FeCo$_2$Ni$_9$ (P4/mmm), at p = 2 GPa | PBEsol+DMFT | max. long-lived d moment (PM state) 2.470 μ_B | largest instantaneous d-shell magnetic moment 2.709 μ_B